Within DFT (r2SCAN), the (112) surface of NbB [I41/amd] (slab: large) is found to have a H adsorption energy (r2SCAN) of -0.58 eV, a N adsorption energy (r2SCAN) of -2.24 eV and a r2SCAN-calculated ΔΔE_ads(H − N) of 1.66 eV.
Within DFT (r2SCAN), the (10-10) K3O surface [P6_3/mcm] (slab: large) is found to have a H adsorption energy (r2SCAN) of -0.08 eV, a ΔE_ads(CO) at the r²SCAN level of -0.27 eV and a ΔE(H*) − ΔE(CO*) computed with r2SCAN of 0.19 eV.
Within DFT (r2SCAN), the (013) surface of orthorhombic Mn2B [Fddd] (slab: large) is found to have a H adsorption energy (r2SCAN) of -0.37 eV, a Cl adsorption energy (r2SCAN) of -1.41 eV and a r2SCAN-calculated ΔΔE_ads(H − Cl) of 1.04 eV.
Within DFT (r2SCAN), the (0001) Ni3Ga2Ge surface [P-6m2] (slab: large) is found to have a H adsorption energy (r2SCAN) of -0.76 eV, a Cl adsorption energy (r2SCAN) of -1.23 eV and a r2SCAN-calculated ΔΔE_ads(H − Cl) of 0.47 eV.
Within DFT (r2SCAN), the (0001) Mo3GaSi5 surface [P3_221] is found to have a H adsorption energy (r2SCAN) of -0.19 eV.
the (0 0 1) ZrRuTe4 surface [P2_1/m] (slab: large) was studied in DFT (r2SCAN), where its H adsorption energy (r2SCAN) equals 0.25 eV, its ΔE_ads(OOH) at the r²SCAN level equals 4.05 eV and its ΔE(H*) − ΔE(OOH*) computed with r2SCAN equals -3.80 eV.
The (100) surface of Mn5Rh4Au4Sn [Cmmm] (slab: large) was studied in DFT (r2SCAN), where its H adsorption energy (r2SCAN) equals 0.04 eV, its O adsorption energy (r2SCAN) equals 1.69 eV and its r2SCAN-calculated ΔΔE_ads(H − O) equals -1.65 eV.
the (1 1 2) TiNi2Cu surface [I4/mmm] (slab: large) was studied in DFT (r2SCAN), where its H adsorption energy (r2SCAN) equals -0.86 eV, its N adsorption energy (r2SCAN) equals -1.13 eV and its r2SCAN-calculated ΔΔE_ads(H − N) equals 0.28 eV.
Within DFT (r2SCAN), the (1 1 1) L12 Ni3Ge surface (slab: large) is found to have a H adsorption energy (r2SCAN) of -0.97 eV, a ΔE_ads(CH3) at the r²SCAN level of 0.07 eV and a ΔE(H*) − ΔE(CH3*) computed with r2SCAN of -1.04 eV.
Within DFT (r2SCAN), the (1 2 1) AgPd6PtS8 surface [P-4] (slab: large) is found to have a H adsorption energy (r2SCAN) of -0.56 eV.
Within DFT (r2SCAN), the (1 1 0) cubic perovskite CaNiH3 surface is found to have a H adsorption energy (r2SCAN) of -0.71 eV.
Within DFT (r2SCAN), the (01-12) silver indium sulfide surface [R-3m] (slab: large) is found to have a H adsorption energy (r2SCAN) of 1.01 eV, a ΔE_ads(OOH) at the r²SCAN level of 4.36 eV and a ΔE(H*) − ΔE(OOH*) computed with r2SCAN of -3.35 eV.
the (1 1 0) Ti5Te4 surface [I4/m] (slab: large) was studied in DFT (r2SCAN), where its H adsorption energy (r2SCAN) equals 0.44 eV, its N adsorption energy (r2SCAN) equals 0.41 eV and its r2SCAN-calculated ΔΔE_ads(H − N) equals 0.03 eV.
the (0 0 1) Ti6Mo2N7 surface [P4/mmm] (slab: large) was studied in DFT (r2SCAN), where its H adsorption energy (r2SCAN) equals 0.17 eV, its N adsorption energy (r2SCAN) equals 1.04 eV and its r2SCAN-calculated ΔΔE_ads(H − N) equals -0.87 eV.
The (0001) surface of Mo8Pd4CN5 [P-6m2] (slab: large) was studied in DFT (r2SCAN), where its H adsorption energy (r2SCAN) equals -0.37 eV, its S adsorption energy (r2SCAN) equals -1.39 eV and its r2SCAN-calculated ΔΔE_ads(H − S) equals 1.01 eV.
Within DFT (r2SCAN), the (001) surface of WNi6Sn [P21/m] is found to have a H adsorption energy (r2SCAN) of -0.76 eV, a Cl adsorption energy (r2SCAN) of -1.26 eV and a r2SCAN-calculated ΔΔE_ads(H − Cl) of 0.50 eV.